First-principles data

When an O atom (neighbours Ga at 1.80 Å (which has 4 O), Ga at 1.87 Å (5 O), In at 2.19 Å (6 O); 2.49 Å from the defect) at an O vacancy (charge +2; the missing O was bonded to 2 In and 2 Ga; nearest metals In at 2.1 Å, Ga at 2.4 Å, Ga at 2.5 Å, In at 2.5 Å and Ga at 3.6 Å) in amorphous In-Ga oxide (In:Ga = 1:2) is calculated with r2SCAN with half a core hole (remark: such values missed their lab check; a learned potential made the glass), the ΔE_onset (O K-edge XAS, relative to the same atom without the defect) is -0.17 eV and the O K-edge absorption centroid shift relative to the same atom without the defect is -0.46 eV.
When an O atom (neighbours Ga at 1.91 Å (which has 5 O), In at 2.07 Å (5 O), In at 2.17 Å (5 O); 2.17 Å from the defect) at an O vacancy (charge 0; the missing O was bonded to 3 In and 1 Ga; nearest metals In at 1.8 Å, In at 2.0 Å, Ga at 2.1 Å, In at 2.7 Å and Ga at 3.7 Å) in amorphous In-Ga oxide (In:Ga = 3:1) is calculated with r2SCAN with a full core hole (remark: such values missed their lab check; a learned potential made the glass; it may ionize in a larger cell), the ΔE_onset (O K-edge XAS, relative to the same atom without the defect) is -0.30 eV and the O K-edge absorption centroid shift relative to the same atom without the defect is -0.46 eV.
When an O atom (of a hydroxyl; neighbours Ga at 1.84 Å (which has 4 O), Ga at 1.95 Å (5 O); H at 0.977 Å; 0.98 Å from the defect) at interstitial H (charge +1; as a hydroxyl; nearest metals Ga at 2.4 Å, Ga at 2.4 Å, Ga at 2.8 Å, Zn at 2.9 Å and Ga at 3.0 Å) in amorphous gallium zinc oxide with an atomic Ga:Zn ratio of 5:1 is calculated with r2SCAN with half a core hole (remark: such values missed their lab check; a learned potential made the glass), the ΔE_onset (O K-edge XAS, relative to the same atom without the defect) is 3.07 eV and the O K-edge absorption centroid shift relative to the same atom without the defect is 1.79 eV.
We ran r2SCAN with a full core hole on an O atom (neighbours In at 2.12 Å (which has 4 O), In at 2.13 Å (4 O), In at 2.28 Å (6 O), In at 2.40 Å (6 O); 2.31 Å from the defect) at an O vacancy (charge +2; the missing O was bonded to 2 In and 2 Zn; nearest metals Zn at 2.1 Å, In at 2.2 Å, In at 2.4 Å, Zn at 3.1 Å and In at 3.8 Å) in amorphous multicomponent oxide with In, Ga and Zn cations in a mole ratio of 3:1:1 (remark: such values missed their lab check; a learned potential made the glass) and found that its ΔE_onset (O K-edge XAS, relative to the same atom without the defect) is -0.66 eV and its O K-edge absorption centroid shift relative to the same atom without the defect is -0.34 eV.
When an O atom (neighbours Zn at 1.97 Å (which has 4 O), In at 2.12 Å (6 O), In at 2.21 Å (6 O), In at 2.29 Å (3 O); 3.16 Å from the defect) at an O vacancy (charge 0; the missing O was bonded to 3 In; nearest metals In at 1.6 Å, In at 1.9 Å, In at 2.1 Å, In at 3.6 Å and In at 3.6 Å) in amorphous indium zinc oxide with an atomic In:Zn ratio of 5:1 is calculated with r2SCAN with a full core hole (remark: such values missed their lab check; a learned potential made the glass), the ΔE_onset (O K-edge XAS, relative to the same atom without the defect) is -0.26 eV and the O K-edge absorption centroid shift relative to the same atom without the defect is -0.09 eV.
We ran LAK with a full core hole on r2SCAN geometries on an O atom (neighbours Ga at 1.85 Å (which has 4 O), Zn at 2.00 Å (3 O), In at 2.05 Å (5 O), Zn at 2.42 Å (6 O); 2.78 Å from the defect) at an O vacancy (charge 0; the missing O was bonded to 1 In and 2 Zn; nearest metals Zn at 1.7 Å, Zn at 1.8 Å, In at 1.8 Å, In at 3.2 Å and Ga at 3.5 Å) in amorphous multicomponent oxide with In, Ga and Zn cations in a mole ratio of 3:1:2 (remark: such values missed their lab check; a learned potential made the glass) and found that its ΔE_onset (O K-edge XAS, relative to the same atom without the defect) is -0.14 eV and its O K-edge absorption centroid shift relative to the same atom without the defect is -0.13 eV.
When an O atom (of a hydroxyl; neighbours Zn at 2.09 Å (which has 4 O), In at 2.16 Å (6 O), In at 2.32 Å (5 O); H at 0.995 Å; 1.0 Å from the defect) at interstitial H (charge +1; as a hydroxyl; nearest metals Zn at 2.5 Å, Zn at 2.5 Å, In at 2.7 Å, In at 2.7 Å and In at 2.7 Å) in amorphous In-Ga-Zn oxide (In:Ga:Zn = 1:1:2) is calculated with LAK with a full core hole on r2SCAN geometries (remark: such values missed their lab check; a learned potential made the glass; includes a lasting rearrangement of the glass), the ΔE_onset (O K-edge XAS, relative to the same atom without the defect) is 1.74 eV and the O K-edge absorption centroid shift relative to the same atom without the defect is 0.94 eV.
When an O atom (neighbours Zn at 1.91 Å (which has 4 O), Zn at 1.99 Å (4 O), Zn at 2.02 Å (5 O), Zn at 2.03 Å (4 O); 3.3 Å from the defect) at an O vacancy (charge 0; the missing O was bonded to 2 Ga and 1 Zn; nearest metals Ga at 1.3 Å, Ga at 1.5 Å, Zn at 2.6 Å, Zn at 3.1 Å and Zn at 3.1 Å) in amorphous gallium zinc oxide with an atomic Ga:Zn ratio of 1:5 is calculated with r2SCAN with half a core hole (remark: such values missed their lab check; a learned potential made the glass), the ΔE_onset (O K-edge XAS, relative to the same atom without the defect) is -0.13 eV and the O K-edge absorption centroid shift relative to the same atom without the defect is 0.28 eV.
We ran r2SCAN with half a core hole on an O atom (neighbours In at 2.09 Å (which has 4 O), In at 2.15 Å (6 O), In at 2.16 Å (3 O); 2.3 Å from the defect) at an O vacancy (charge 0; the missing O was bonded to 2 In and 2 Zn; nearest metals In at 1.7 Å, Zn at 2.2 Å, In at 2.4 Å, Zn at 2.6 Å and Zn at 3.3 Å) in amorphous indium zinc oxide with an atomic In:Zn ratio of 2:1 (remark: such values missed their lab check; a learned potential made the glass) and found that its ΔE_onset (O K-edge XAS, relative to the same atom without the defect) is -0.59 eV and its O K-edge absorption centroid shift relative to the same atom without the defect is -0.32 eV.
We ran r2SCAN with a full core hole on an O atom (neighbours Ga at 1.86 Å (which has 3 O), In at 2.12 Å (5 O), In at 2.19 Å (5 O); 3.13 Å from the defect) at an O vacancy (charge 0; the missing O was bonded to 1 In, 1 Ga and 2 Zn; nearest metals Ga at 1.5 Å, In at 1.9 Å, Zn at 2.4 Å, Zn at 2.5 Å and Zn at 3.6 Å) in reduced-density amorphous InGaZnO4 (ρ = 5.24 g cm⁻³) (remark: such values missed their lab check; a learned potential made the glass) and found that its ΔE_onset (O K-edge XAS, relative to the same atom without the defect) is -0.56 eV and its O K-edge absorption centroid shift relative to the same atom without the defect is -0.08 eV.
We ran r2SCAN with a full core hole on an O atom (of a hydroxyl; neighbours Ga at 2.12 Å (which has 5 O), In at 2.19 Å (6 O), In at 2.29 Å (6 O); H at 0.986 Å; 0.99 Å from the defect) at interstitial H (charge +1; as a hydroxyl; nearest metals Ga at 2.7 Å, Ga at 2.7 Å, In at 2.8 Å, In at 2.8 Å and In at 3.0 Å) in amorphous multicomponent oxide with In, Ga and Zn cations in a mole ratio of 4:1:1 (remark: such values missed their lab check; a learned potential made the glass) and found that its ΔE_onset (O K-edge XAS, relative to the same atom without the defect) is 1.57 eV and its O K-edge absorption centroid shift relative to the same atom without the defect is 1.17 eV.
When an O atom (neighbours Zn at 1.94 Å (which has 4 O), Zn at 1.97 Å (4 O), In at 2.08 Å (5 O), Zn at 2.47 Å (5 O); 3.86 Å from the defect) at an O vacancy (charge +2; the missing O was bonded to 1 In and 3 Zn; nearest metals Zn at 1.9 Å, Zn at 2.1 Å, In at 2.5 Å, Zn at 2.6 Å and Zn at 3.1 Å) in amorphous multicomponent oxide with In, Ga and Zn cations in a mole ratio of 2:1:3 is calculated with r2SCAN with a full core hole (remark: such values missed their lab check; a learned potential made the glass), the ΔE_onset (O K-edge XAS, relative to the same atom without the defect) is -0.37 eV and the O K-edge absorption centroid shift relative to the same atom without the defect is -0.17 eV.
When an O atom (neighbours Zn at 1.84 Å (which has 3 O), Zn at 1.89 Å (4 O), In at 2.02 Å (5 O); 3.56 Å from the defect) at an O vacancy (charge 0; the missing O was bonded to 1 In and 3 Zn; nearest metals Zn at 1.7 Å, In at 2.4 Å, Zn at 2.4 Å, Zn at 2.7 Å and Zn at 3.0 Å) in amorphous indium zinc oxide with an atomic In:Zn ratio of 1:2 is calculated with LAK with a full core hole on r2SCAN geometries (remark: such values missed their lab check; a learned potential made the glass), the ΔE_onset (O K-edge XAS, relative to the same atom without the defect) is 0.12 eV and the O K-edge absorption centroid shift relative to the same atom without the defect is 0.05 eV.
When an O atom (neighbours In at 2.02 Å (which has 4 O), In at 2.09 Å (5 O), In at 2.16 Å (5 O); 2.61 Å from the defect) at an O vacancy (charge 0; the missing O was bonded to 1 In, 1 Ga and 1 Zn; nearest metals Zn at 1.6 Å, Ga at 1.6 Å, In at 2.2 Å, Ga at 3.2 Å and Ga at 3.7 Å) in amorphous multicomponent oxide with In, Ga and Zn cations in a mole ratio of 3:2:1 is calculated with LAK with a full core hole on r2SCAN geometries (remark: such values missed their lab check; a learned potential made the glass), the ΔE_onset (O K-edge XAS, relative to the same atom without the defect) is -0.46 eV and the O K-edge absorption centroid shift relative to the same atom without the defect is -0.02 eV.
We ran r2SCAN with a full core hole on an O atom (neighbours Ga at 1.83 Å (which has 4 O), Ga at 1.84 Å (4 O), Zn at 2.13 Å (4 O); 3.5 Å from the defect) at an O vacancy (charge +2; the missing O was bonded to 1 Ga and 2 Zn; nearest metals Ga at 1.9 Å, Zn at 2.6 Å, Zn at 3.0 Å, Ga at 3.0 Å and Zn at 3.6 Å) in amorphous gallium zinc oxide with an atomic Ga:Zn ratio of 1:2 (remark: such values missed their lab check; a learned potential made the glass) and found that its ΔE_onset (O K-edge XAS, relative to the same atom without the defect) is -0.57 eV and its O K-edge absorption centroid shift relative to the same atom without the defect is -0.02 eV.
When an O atom (of a hydroxyl; neighbours Ga at 1.83 Å (which has 4 O), In at 2.16 Å (6 O), In at 2.26 Å (7 O); H at 1.110 Å; 1.11 Å from the defect) at interstitial H (charge +1; as a hydroxyl; nearest metals Ga at 2.4 Å, Ga at 2.5 Å, In at 2.6 Å, In at 2.6 Å and In at 2.7 Å) in amorphous In-Ga oxide (In:Ga = 1:1) is calculated with LAK with a full core hole on r2SCAN geometries (remark: such values missed their lab check; a learned potential made the glass), the ΔE_onset (O K-edge XAS, relative to the same atom without the defect) is 0.84 eV and the O K-edge absorption centroid shift relative to the same atom without the defect is 1.10 eV.